Calculated properties

Calculations on Zn₂GeO₄ (space group Imma, No. 74) with r2SCAN+D3(BJ) yield a computed VBM–CBM gap of 1.8 eV. In experiments on Zn2GeO4 (R-3), the band gap is 4.9 eV (300 K).
With r2SCAN0, we obtain for LuCoH6 (space group R-3m) a computed VBM–CBM gap of 3.2 eV.
With DFT-r2SCAN, we obtain for SnPb₂CaTe₄ (space group P4/mmm, No. 123) a computed VBM–CBM gap of 1.0 eV.
Calculations on AgNaCdSiS4 (space group I-4) (on the lattice of AgCuCdSiS4) with DFT-HSE06 yield a computed VBM–CBM gap of 2.8 eV.
With DFT-r2SCAN, we obtain for Pd₂BaP₂ (space group P4/mmm, No. 123) a computed VBM–CBM gap of 0.0 eV.
Calculations on Al₂ZnW (space group I4̄m2, No. 119) (+1% biaxial strain in the (001) plane) with DFT-PBEsol yield a computed VBM–CBM gap of 0.0 eV.
With WC, we obtain for AlSc₃N₄ (space group Pm3̄m, No. 221) (-0.75% uniaxial strain along [001]) a computed VBM–CBM gap of 0.3 eV.
With DFT-HSE06, we obtain for B20 CoSi (+1.2% uniaxial strain along [110]) a computed VBM–CBM gap of 0.0 eV.
Calculations on Zn₂RbCsAs₂ (space group P3̄m1, No. 164) with DFT-HSE06 yield a computed VBM–CBM gap of 1.1 eV.
Calculations on AlMoNb₂C₂ (space group P6₃mc, No. 186) with DFT-HSE06 yield a computed VBM–CBM gap of 0.0 eV.
Calculations on Pb2SnF8 (space group C2/m) with MS-B86bl yield a computed VBM–CBM gap of 4.3 eV.
Calculations on orthorhombic TaLaO₄ with rev-vdW-DF2 yield a computed VBM–CBM gap of 3.3 eV.